[PBE+D3(BJ)] ordered In0.5Ga0.5O, free-standing 2D crystal: calculated Eg^dir = 1.662 eV
[PBE] FeCo2Te4 (space group C2/m), at 5 GPa: longest center-to-vertex distance in the Te coordination polyhedron = 2.618 Å, volume strain εV = -5.627 %
[PBEsol] CuAl3 (space group C2/m), +2.4% uniaxial strain along [100], other dimensions held (remark: without LO-TO splitting): highest Γ-point phonon frequency = 341 cm⁻¹
[PET-OMat-S (machine-learned potential)] orthorhombic B5N3As2 (space group Imm2): mean atomic volume = 8.7 Å^3/atom
[EAM (force field)] monoclinic PtNiCu2 intermetallic (space group C2/m): bulk elastic modulus = 179 GPa
[GFN1-xTB (tight binding)] HfSi5N8 (space group Pm): calculated bandgap energy = 1.83 eV
[optB88-vdW] monoclinic CoPt3GeSi3 (space group Pm) (remark: doubtful: it includes the strain energy of another functional's geometry): heat of formation = -0.52 eV atom⁻¹
[vdW-DF-cx] HfZrN (space group Cmmm), -1% uniaxial strain along [010]: mean atomic volume = 15.5 Å^3/atom
[rev-vdW-DF2] hexagonal BeAl intermetallic (space group P-6m2), at 8 GPa: mean atomic volume = 11.9 Å^3/atom
[r2SCAN+rVV10] goethite (HFeO2), ε_[100] = +1.5%, uniaxial: total magnetic moment per atom = 0.00 μB per atom
[HSE06@PBE] monoclinic Ga2AlP3O12 (space group C2), ε_[010] = +1%, uniaxial: calculated bandgap energy = 6.54 eV
[optB88-vdW] trigonal Mo3WSe6Te2 (space group P3m1): electron effective mass = 0.81 m_0
[MACE-MPA-0 (machine-learned potential)] rhombohedral Ga3Al2P3Bi2 (space group R3m): mean atomic volume = 25.5 Å^3/atom
[PET-MAD-S 1.6 (machine-learned potential)] rhombohedral potassium scandium oxide (KScO2) (space group R-3m) (remark: without LO-TO splitting): highest Γ-point phonon frequency = 517 cm⁻¹
[PBE] zinc-blende Si0.5Sn0.5: mean atomic volume = 27.9 Å^3/atom
[PBE+D3(BJ)] β-GaSe (space group P6_3/mmc), +2% biaxial strain parallel to (0001): a-axis lattice constant = 3.847 Å, lattice constant c = 15.76 Å, density = 4.890 g/cm^3, average distance from each atom to its closest neighbor = 2.473 Å, minimum first-shell coordination distance d_min of Ga = 2.448 Å, longest center-to-vertex distance in the Ga coordination polyhedron = 2.498 Å; vs experimental value: unstrained GaSe (P63/mmc): a = 3.749, c = 15.907 Å; unstrained GaSe (hexagonal, P63/mmc): density 5.03 g/cm³
[PBE] rhombohedral samarium manganese carbide (SmMn12C6) (space group R-3m): heat of formation = -0.07 eV atom⁻¹
[PBE0@PBE] monoclinic Sn2Ge2SeTe3 (space group Pm), (001) in-plane biaxial strain of +1%, no out-of-plane cell relaxation: calculated Eg^dir = 1.545 eV
[PBE] trigonal HfGeSi2O8 (space group P3): mean atomic volume = 19.2 Å^3/atom
[PBE] Ca4Bi2O (space group I4/mmm): mean atomic volume = 27.0 Å^3/atom
[PBE] tetragonal MnFePd intermetallic (space group I4mm), strained +3.6% in shear between [001] and [100]: average distance from each atom to its closest neighbor = 2.553 Å, minimum first-shell coordination distance d_min of Pd = 2.647 Å, longest center-to-vertex distance in the Pd coordination polyhedron = 2.747 Å
[LDA] Pb3HfZr2O9 (space group Cmmm) (remark: doubtful): electron effective mass = 0.29 m_0
[HSE06@PBE] Mg3ZnO4 (space group Pm-3m), -0.8% biaxial strain in the (001) plane: calculated bandgap energy = 4.01 eV
[PBE] trigonal In2Ge2O5 (space group P-3m1) (remark: doubtful: the gap is so narrow that the bands may be inverted): electron effective mass = 0.17 m_0